hybrid DFT (HSE06) run on La3SbS6 (Cmc2_1, No. 36) finished: computed bandgap energy = 1.98 eV